{"formula": "SiC (silicon carbide)", "sg": "P6₃mc", "case": "substitutional N on the Si site at the C core of the vacancy Frank partial, 4H polytype, Burgers vector 1/4[0001], line along ⟨11-20⟩, fault plane (0001), lowest core structure found, one defect per 12.3 Å of line", "xc": "r²SCAN", "remark": "this method missed its lab check in Si; the clean core has a lower form, which was corrected for", "E_b to the dislocation (E_b > 0 attractive), E_F − E_VBM = 0.57 eV [eV]": 3.92, "E_b to the dislocation (E_b > 0 attractive), E_F − E_VBM = 1.74 eV [eV]": 4.04}
{"formula": "C (carbon)", "sg": "Fd-3m", "case": "substitutional Si on the C site at a perfect 60° dislocation, Burgers vector 1/2⟨110⟩, line along ⟨110⟩, glide plane (111), core structure: glide set, with a 5/7 ring and its core atoms paired along the line, one defect per 10.1 Å of line", "xc": "HSE06 on r2SCAN geometries", "remark": "the same calculation in r2SCAN missed its lab check in Si", "E_b to the dislocation (E_b > 0 attractive), E_F − E_VBM = 0.05 eV [eV]": 4.06, "E_b to the dislocation (E_b > 0 attractive), E_F − E_VBM = 4.3 eV [eV]": 4.76}
{"formula": "W (tungsten)", "sg": "Im-3m", "case": "substitutional Hf on the W site at the 1/2⟨111⟩ edge dislocation, Burgers vector 1/2⟨111⟩, line along ⟨112⟩, glide plane (110), one defect per 7.7 Å of line", "xc": "RPBE on PBEsol geometries", "remark": "the same calculation in r2SCAN missed its lab check", "defect–dislocation binding energy, positive for attraction [eV]": 1.04}
{"formula": "InP (indium phosphide)", "sg": "F-43m", "case": "Be_In at the P core of the perfect 60° dislocation, Burgers vector 1/2⟨110⟩, line along ⟨110⟩, glide plane (111), core structure: glide set, with a 5/7 ring and a single period, one defect per 16.7 Å of line", "xc": "HSE06 on r2SCAN geometries", "remark": "the same calculation in r2SCAN missed its lab check in Si; includes the potential of a charged line, which depends on the cell", "dislocation binding energy (positive = attractive), E_F at 63% of the gap above the VBM, charge +1 at the core and -1 in the bulk [eV]": 0.68, "defect–dislocation interaction energy at defect charge q = -1, with attraction counted as positive [eV]": 0.24}
{"formula": "BAs (boron arsenide)", "sg": "F-43m", "case": "B-site P in the core of the 30° B-core Shockley partial, Burgers vector 1/6⟨112⟩, line along ⟨110⟩, glide plane (111), core structure: glide set, with its core atoms paired along the line, one defect per 13.5 Å of line", "xc": "r²SCAN", "remark": "this method missed its lab check in Si; the clean dislocation would itself be charged; includes the potential of a charged line, which depends on the cell", "binding energy to the dislocation (positive = attractive) for a mid-gap Fermi level, charge state +1 at the core and +2 in the bulk [eV]": 1.80}
{"formula": "Si", "sg": "Fd-3m", "case": "interstitial Hf at the 90° Shockley partial, Burgers vector 1/6⟨112⟩, line along ⟨110⟩, glide plane (111), core structure: glide set, with the double-period reconstruction, one defect per 15.4 Å of line", "xc": "r²SCAN", "remark": "this method missed its lab check; an electronic state is unsure", "defect–dislocation interaction energy at defect charge q = +1, with attraction counted as positive [eV]": 0.94, "defect–dislocation interaction energy at defect charge q = +2, with attraction counted as positive [eV]": 0.96, "defect–dislocation interaction energy at defect charge q = 0, with attraction counted as positive [eV]": 1.19}
{"formula": "AlAs (aluminum arsenide)", "sg": "F-43m", "case": "Al-site B at the 90° As-core Shockley partial, Burgers vector 1/6⟨112⟩, line along ⟨110⟩, glide plane (111), core structure: glide set, with the double-period reconstruction, one defect per 16.1 Å of line", "xc": "HSE06 on r2SCAN geometries", "remark": "the same calculation in r2SCAN missed its lab check in Si", "defect–dislocation interaction energy at defect charge q = 0, with attraction counted as positive [eV]": 0.47}
{"formula": "GaP", "sg": "F-43m", "case": "interstitial Cu at the Ga core of the 30° Shockley partial, Burgers vector 1/6⟨112⟩, line along ⟨110⟩, glide plane (111), core structure: glide set, with its core atoms paired along the line, one defect per 15.4 Å of line", "xc": "r²SCAN", "remark": "this method missed its lab check in Si; includes the potential of a charged line, which depends on the cell", "defect–dislocation interaction energy at defect charge q = +1, with attraction counted as positive [eV]": 0.70, "defect–dislocation interaction energy at defect charge q = -1, with attraction counted as positive [eV]": 1.33}
{"formula": "AlN (aluminum nitride)", "sg": "P6₃mc", "case": "Se_N at a c-type screw threading dislocation, Burgers vector [0001], line along [0001], lowest core structure found, one defect per 10.0 Å of line", "xc": "HSE06 on r2SCAN geometries", "remark": "the same calculation in r2SCAN missed its lab check in Si", "E_b to the dislocation (E_b > 0 attractive), E_F − E_VBM = 1.8 eV [eV]": 4.17, "E_b to the dislocation (E_b > 0 attractive), E_F − E_VBM = 3.94 eV [eV]": 4.20}
{"formula": "Pt (platinum)", "sg": "Fm-3m", "case": "substitutional Ar (Pt site) at the 1/2⟨110⟩ dislocation of 60° character, Burgers vector 1/2⟨110⟩, line along ⟨110⟩, glide plane (111), one defect per 8.3 Å of line", "xc": "GGA-PBEsol", "remark": "the same calculation in r2SCAN missed its lab check in other metals", "defect–dislocation binding energy, positive for attraction [eV]": 1.31}
{"formula": "Ge (germanium)", "sg": "Fd-3m", "case": "Ag interstitial at the 90° Shockley partial dislocation, Burgers vector 1/6⟨112⟩, line along ⟨110⟩, glide plane (111), core structure: glide set, with the double-period reconstruction, one defect per 16.1 Å of line", "xc": "r²SCAN", "remark": "this method missed its lab check in Si", "E_b to the dislocation (E_b > 0 attractive), E_F − E_VBM = 0.02 eV [eV]": 0.96, "E_b to the dislocation (E_b > 0 attractive), E_F − E_VBM = 0.24 eV [eV]": 0.96}
{"formula": "Ir", "sg": "Fm-3m", "case": "Cr on Ir's site at the 1/2⟨110⟩ 60° dislocation, Burgers vector 1/2⟨110⟩, line along ⟨110⟩, glide plane (111), one defect per 8.1 Å of line", "xc": "r2SCAN on PBEsol geometries", "remark": "this method missed its lab check in other metals", "defect–dislocation binding energy, positive for attraction [eV]": 0.25}
{"formula": "ZnS (zinc sulphide)", "sg": "F-43m", "case": "P replacing S at a full screw dislocation, Burgers vector 1/2⟨110⟩, line along ⟨110⟩, core structure: shuffle set, in the middle of a six-membered ring, one defect per 15.2 Å of line", "xc": "HSE06 on r2SCAN geometries", "remark": "the same calculation in r2SCAN missed its lab check in Si", "defect–dislocation interaction energy at defect charge q = -1, with attraction counted as positive [eV]": 0.13, "defect–dislocation interaction energy at defect charge q = +1, with attraction counted as positive [eV]": 2.03}
{"formula": "Ta", "sg": "Im-3m", "case": "Ni on Ta's site at the 1/2⟨111⟩ screw dislocation, Burgers vector 1/2⟨111⟩, line along ⟨111⟩, one defect per 8.5 Å of line", "xc": "GGA-PBEsol", "remark": "the same calculation in r2SCAN missed its lab check", "defect–dislocation binding energy, positive for attraction [eV]": 0.15}
{"formula": "ZnO (zinc oxide)", "sg": "P6₃mc", "case": "Zn vacancy at the perfect screw dislocation in the basal plane, Burgers vector 1/3⟨11-20⟩, line along ⟨11-20⟩, core structure: shuffle set, in the middle of a six-membered ring, one defect per 12.9 Å of line", "xc": "HSE06 on r2SCAN geometries", "remark": "the same calculation in r2SCAN missed its lab check in Si", "E_b to the dislocation (E_b > 0 attractive), E_F − E_VBM = 0.03 eV [eV]": 1.22, "E_b to the dislocation (E_b > 0 attractive), E_F − E_VBM = 2.46 eV [eV]": 1.00}
{"formula": "GaN (gallium nitride)", "sg": "P6₃mc", "case": "F_N at a c-type screw threading dislocation, Burgers vector [0001], line along [0001], lowest core structure found, one defect per 10.4 Å of line", "xc": "HSE06 on r2SCAN geometries", "remark": "the same calculation in r2SCAN missed its lab check in Si", "E_b to the dislocation (E_b > 0 attractive), E_F − E_VBM = 1.36 eV [eV]": 2.34, "E_b to the dislocation (E_b > 0 attractive), E_F − E_VBM = 3.07 eV [eV]": 4.34}